First-principles data

Task: estimate the PBEsol+D3(BJ) result for SrCaSnO4 (Pmc2_1) (remark: doubtful).
Answer: reciprocal of the direction-averaged inverse hole effective mass 2.466 m0

Q: What does r2SCAN meta-GGA give for AuCdAlTe3 (Cm)?
A: The formation energy per atom is -0.40 eV per atom.